Simulation summary

We ran DFT (r2SCAN) on the (110) surface of Cu5O2(AsO4)2 (P-1) and found that its surface formation energy is 0.46 J/m^2.
We ran DFT (r2SCAN) on the (010) surface of Zr2HgIn3 (Cmmm) and found that its surface formation energy is 1.15 J/m^2.
When a (211) slab of Pd3Ge (I4/mcm) is calculated with RPBE, the surface formation energy is 1.06 J/m^2.
We ran r2SCAN+U+rVV10 on a (001) slab of K2CuF4 (Cmce) and found that its surface formation energy is 0.42 J/m^2.
We ran DFT (r2SCAN) on a (110) slab of II-Ni4Nb2O9 and found that its surface formation energy is 1.19 J/m^2.
When a (11-22) slab of Pr5AgSn3 (P63/mcm) is calculated with r2SCAN+rVV10, the surface formation energy is 1.06 J/m^2.
We ran r2SCAN+U on a (100) slab of Ni5ZrO4(BO3)2 (Pmc21) and found that its surface formation energy is 1.16 J/m^2.
We ran r2SCAN+rVV10 on a (001) slab of Ag2HgSiTe2Se2 (C2) and found that its surface formation energy is 0.37 J/m^2.
When a (111) slab of MoN2 (Fd-3m) is calculated with DFT (r2SCAN) (remark: may be polar), the surface formation energy is 1.39 J/m^2.
We ran DFT (r2SCAN) on the (11-20) surface of hexagonal YGaO3 (P63cm) and found that its surface formation energy is 0.89 J/m^2.
When a (11-2) slab of BiTeSe4 (P2/m) is calculated with r2SCAN+D3 (remark: perhaps lowered by a distortion), the surface formation energy is 0.24 J/m^2.
When a (101) slab of TaV3C (Pnma) is calculated with DFT (r2SCAN), the surface formation energy is 3.10 J/m^2.
We ran DFT (r2SCAN) on a (100) slab of Sm2(SeO3)3 (P-1) and found that its surface formation energy is 0.34 J/m^2.
We ran DFT (r2SCAN) on the (11-22) surface of Th5Pb3 (P63/mcm) and found that its surface formation energy is 1.09 J/m^2.
We ran DFT (LDA) on a (310) slab of HgZn3Se4 (P-43m) (remark: perhaps lowered by a distortion) and found that its surface formation energy is 0.54 J/m^2.
We ran r2SCAN+rVV10 on a (131) slab of Tb6HgSe4 (C2/m) and found that its surface formation energy is 0.85 J/m^2.
We ran DFT (r2SCAN) on a (100) slab of Ba8Zn15BeO24 (Fmm2) and found that its surface formation energy is 0.81 J/m^2.
We ran DFT (r2SCAN) on a (001) slab of La3Pd4Sb4 (Immm) and found that its surface formation energy is 0.85 J/m^2.
We ran DFT (r2SCAN) on a (0001) slab of CaSbO3 (R3) (remark: may be polar) and found that its surface formation energy is 0.67 J/m^2.
When a (100) slab of Sc3GeN (P4/mbm) is calculated with DFT (r2SCAN), the surface formation energy is 1.37 J/m^2.
We ran DFT (r2SCAN) on a (010) slab of La2AlN3 (C2/c) and found that its surface formation energy is 1.04 J/m^2.
We ran DFT (r2SCAN) on a (100) slab of spinel ZnFe2O4 (Fd-3m) (remark: may be polar) and found that its surface formation energy is 1.26 J/m^2.
We ran DFT (r2SCAN) on a (130) slab of MgNiIn4 (Cmcm) (spin-restricted) and found that its surface formation energy is 0.69 J/m^2.
We ran DFT (r2SCAN) on the (100) surface of TmIr2 (Fd-3m) and found that its surface formation energy is 2.17 J/m^2.